Computed values

Compound, Space group, Case, Method, Remark, Result, experiment
Na2ThSnS4, P2/m, -, r2SCAN meta-GGA, -, directional harmonic mean hole mass ⟨1/m_h*⟩⁻¹ 0.774 m_e, -
CaAgSb, "F4̄3m, no. 216", -, DFT (PBEsol), -, VRH shear modulus G 28.72 GPa; VRH Young's modulus 73.79 GPa; elastic tensor component C11 87.87 GPa; elastic tensor component C12 41.77 GPa; elastic tensor component C44 33.26 GPa; Hill-averaged Poisson ratio 0.285, -
FeNi₃, "I4/mmm, no. 139", -, HSE06 hybrid DFT, -, magnetization M 1.4 μB per atom, "FeNi3 (Cu3Au type, Pm-3m): saturation moment per atom = 1.2 μB (0 K, ordered state)"
ilmenite-type zinc tin trioxide, -, under uniaxial strain of +1.2% in the [0001] direction, r2SCAN+rVV10, -, volume per atom 11 Å³ per atom, -
TaMo8, I4/mmm, at 1.5 GPa, MACE-MPA-0 (machine-learned potential), -, lowest zone-center optical phonon frequency (negative if imaginary) 127.7 cm-1, -
Rh₂In₂Sn, "P3̄m1, no. 164", biaxially strained by +3% in the (0001) plane, r2SCAN meta-GGA, -, volume per atom 20 Å³ per atom, -
GePbCSn, "Cc, no. 9", at a pressure of 5 GPa, B3PW91, -, volume per atom 22 Å³ per atom, -
K₅AuI₂Br₂, "Cm, no. 8", -, DFT (PBEsol), -, "orientationally averaged electronic relative permittivity ε_r,∞ 3.018; isotropically averaged refractive index n(λ → ∞) 1.737", -
CsRb3Se2, P-4m2, -, HSE06 hybrid DFT, -, volume per atom 45 Å³ per atom, -
PdNiCuGa, "I4̄m2, no. 119", -, rMS-RPBEl, -, D(E) averaged from about 0.2 eV below to about 0.2 eV above E_F 0.301 states/eV per atom; mean carrier speed at the Fermi energy 7.878 10⁵ m/s, -
Na₂InScSeS₃, "Pm, no. 6", -, DFT (PBEsol), doubtful, "orientationally averaged electronic relative permittivity ε_r,∞ 6.723; isotropically averaged refractive index n(λ → ∞) 2.593", -
Y2Ga2Se, R-3m, -, DFT (PBEsol), -, product of resistivity and electron mean free path along the c direction 23.39 10⁻¹⁶ Ω m²; Hill-averaged Poisson ratio 0.220; longitudinal wave speed c_L in a polycrystal 5.005 km/s; polycrystalline transverse sound velocity 2.999 km/s; elastic Debye temperature θ_D 355.6 K, -
Lu₂AsBi, "R3̄m, no. 166", biaxially strained by -1.2% in the (0001) plane, r2SCAN meta-GGA, without LO-TO splitting, maximum zone-center phonon frequency (no LO-TO splitting) 173 cm-1, -
BeS, P-3m1, -, B1WC, -, calculated min. direct gap 5.801 eV, -
Ga₂B₄As₃Sb₃, "P3m1, no. 156", biaxially strained by +1% in the (0001) plane, r2SCAN meta-GGA, -, lattice parameter a 3.791 Å; lattice parameter c 18.50 Å; ρ_calc 5.572 g/cm^3; mean nearest-neighbour (NN) spacing 2.236 Å; shortest B nearest-neighbour distance 2.069 Å; largest B–ligand distance in the first coordination shell 2.313 Å, -
A15 Ti₃Ir, -, -, HSE12s, -, D(E) averaged from about 0.2 eV below to about 0.2 eV above E_F 0.899 states/eV per atom, -
chalcopyrite zinc germanium dinitride, -, -, r2SCAN meta-GGA, -, lattice parameter a 4.552 Å; lattice parameter c 8.743 Å; ρ_calc 6.088 g/cm^3; mean nearest-neighbour (NN) spacing 1.906 Å, -
LaYGa₂Zn₂, "P3̄m1, no. 164", -, DFT (PBEsol), -, ΔE_f -0.6 eV/atom, -
SrCaAlNbO₆, "F4̄3m, no. 216", -, AM05, -, bulk modulus 179 GPa, -
Pb3Zn2S2Se3, R3m, -, DFT (PBEsol), doubtful: this method may have relaxed the cell to another structure than the given one, lowest zone-center optical phonon frequency (negative if imaginary) 27.50 cm-1, -
Zr2Pd3Ag, P4mm, -, BEEF-vdW, -, volume per atom 18 Å³ per atom, -
POFCl₂, "P2₁/c, no. 14", at a pressure of 2 GPa, r2SCAN+D3(BJ), -, volume per atom 18 Å³ per atom, -
Ag₂CdGeSe₃Te, "Cm, no. 8", -, vdW-DF2, -, lowest zone-center optical phonon frequency (negative if imaginary) 22.68 cm-1, -
In₄PTe₃, "Pm3̄m, no. 221", -, DFT-LDA, -, polycrystalline transverse sound velocity 1.924 km/s; elastic Debye temperature θ_D 215.3 K, -